{"formula": "monolayer of MoS2, then modified (added Cl: 8.6 per nm²)", "case": "recoil ejection of MoCl5 from the surface, kick along the outward normal to the group MoCl5 as a whole, which has 1 Mo-S bond to the surface and whose Mo lies 1.66 Å below the highest atom, 1.40 nm² cell at 0 K, one trajectory after a recoil of 1.24 eV", "xc": "r²SCAN molecular dynamics", "net spin moment inside the atomic spheres of the MoCl5 at 58.47 fs [μB]": 0.82, "net spin moment inside the atomic spheres of the MoCl5 at 139.15 fs [μB]": 0.87, "net spin moment inside the atomic spheres of the MoCl5 at 253.81 fs [μB]": 0.90, "net spin moment inside the atomic spheres of the MoCl5 at 385.46 fs [μB]": 0.92, "net spin moment inside the atomic spheres of the MoCl5 at 529.84 fs [μB]": 0.92, "net spin moment inside the atomic spheres of the MoCl5 at 665.73 fs [μB]": 0.91}